First-principles data

Calculations on a V(Al)[0] center in AlCu2Pt2 (No. 166) (cell size N_atoms = 35) with hybrid DFT (HSE06) yield a density of states N(E) averaged over approximately E_F ± 0.4 eV of 0.386 states/eV per atom. Calculations on a (001)-oriented Ag3Sn4 surface (No. 12) (11.1 Å slab) with DFT (PBEsol) yield a specific surface energy of 0.68 J/m2. Calculations on BiRh4Sb3Sr2 (No. 21) with DFT (r2SCAN) yield a density of states N(E) averaged over approximately E_F ± 0.4 eV of 0.646 states/eV per atom. With TM, we obtain for a (010)-oriented NiSn2 surface (No. 62) (8.0 Å slab) (remark: doubtful: it includes the strain energy of another functional's geometry) a specific surface energy of 1.16 J/m2. Calculations on As2Ba4O (No. 107) with hybrid DFT (HSE06) (remark: doubtful: it includes the strain energy of another functional's geometry) yield a ΔE_f of -1.68 eV atom⁻¹. With HISS, we obtain for a neutral C interstitial in Sc3CoAl3Sn2 (P31m) (27-atom cell) a density of states N(E) averaged over approximately E_F ± 0.4 eV of 0.287 states/eV per atom. Calculations on CaY2Ru (P4/mmm) with DFT (LDA) yield a density of states N(E) averaged over approximately E_F ± 0.2 eV of 0.777 states/eV per atom. With r2SCAN+D3(BJ), we obtain for GeSSe3Sn (No. 8) a computed direct band gap of 0.557 eV. With rMS-RPBEl, we obtain for a (11-20)-oriented BaCuIrNi surface (No. 160) (8.4 Å slab) a work function Φ of 3.24 eV. Calculations on a Ru(V) center in CoV3 (No. 223) (substitution level 1/24) with DFT (LDA) (remark: doubtful: it includes the strain energy of another functional's geometry) yield a substitutional energy of -0.02 eV. Calculations on a (100)-oriented Au2Ga2Y surface (No. 129) (6.4 Å slab) with HISS yield a computed bandgap of 0.00 eV. With PET-OMat-S+D3(BJ) (machine-learned potential), we obtain for a V(Cd)[0] center (next to 4 S) in Cd6S4SeTe (No. 146) (24 atoms per supercell, pure elements as reference) a formation energy of 3.81 eV. With hybrid DFT (HSE06), we obtain for MoRh8 (I4/mmm) a computed bandgap of 0.00 eV. Calculations on a (001)-oriented Au5Cu4 surface (No. 139) (5.5 Å slab) with DFT (PBEsol) yield a specific surface energy of 1.44 J/m2. Calculations on a 2D sheet of ClSbTe (No. 156) (3-layer) with LDA+SOC (remark: doubtful) yield a work function Φ of 6.77 eV. With LDA+U, we obtain for a Be(B) center in a sheet of uranyl metaborate (UB2O6) (substitution level 1/6) a total spin magnetic moment of the cell of 1 μB and a largest local spin magnetic moment μ_spin of 0.236 μB. Calculations on a (010) film of HgGa2Se2 (about 9 Å thick ({11-20} on the underlying hexagonal axes), with S for the outermost Se) with hybrid DFT (HSE06) yield an E_vac − E_VBM of 5.29 eV. With optB86b-vdW, we obtain for a Nb(Co) center in C15 Co2Ti (substitution level 1/16) (remark: doubtful: it includes the strain energy of another functional's geometry) a substitutional energy of 0.97 eV. Calculations on AlCl10H4In (No. 1) with rev-vdW-DF2 (remark: doubtful) yield a hole effective mass m_h* harmonically averaged over directions of 2.279 m_0. Calculations on a Ge(Al) center (site 3 of 3) in Al5GaP6 (No. 115) (substitution level 1/20) with hybrid DFT (HSE06) yield a computed largest gap near E_F of 1.880 eV and a computed HOMO-LUMO energy gap ΔE_HL of 0.000 eV. Calculations on a Mo(Sb)[0] center in HfMoSb (No. 139) (30 atoms per supercell, pure elements as reference) with r2SCAN-L (remark: doubtful: it includes the strain energy of another functional's geometry) yield a formation energy of 3.21 eV. With DSH, we obtain for a P(As) center in Al2AsIn3Sb4 (No. 119) (substitution level 1/5) a computed largest gap near E_F of 0.771 eV and a computed HOMO-LUMO energy gap ΔE_HL of 0.771 eV. With HSE12, we obtain for Al2GaPt4Y (No. 166) a density of states N(E) averaged over approximately E_F ± 0.4 eV of 0.191 states/eV per atom. Calculations on the (110) surface of MnFePtNi3 (P4mm) (5.6 Å film) with DFT (PBEsol) yield a specific surface energy of 2.34 J/m2.